First-principles data

HSE06 gives LaCuRe2O6 (R32, rhombohedral) a magnetic moment of 0.0 μB/atom.
PBEsol gives SmMgAu4Al5 (I-4m2) (remark: 4f moments left out) a magnetic moment of 0.0 μB/atom.
r2SCAN gives V5O12 (I-4, tetragonal) (remark: the magnetic order is undecided) a magnetic moment of 0.1 μB/atom.
r2SCAN+rVV10 predicts that Ti3NbP5 (P3m1, trigonal) has a magnetic moment of 0.0 μB/atom.
r2SCAN gives BeB2C2 (Pnnm, orthorhombic) a magnetic moment of 0.0 μB/atom.
r2SCAN gives Mo2PdCu (P4mm) a magnetic moment of 0.0 μB/atom.
r2SCAN predicts that V5FeNi2 (P-4m2) has a magnetic moment of 0.0 μB/atom.
r2SCAN+U gives SrO2 (I4/mmm) a magnetic moment of 0.0 μB/atom.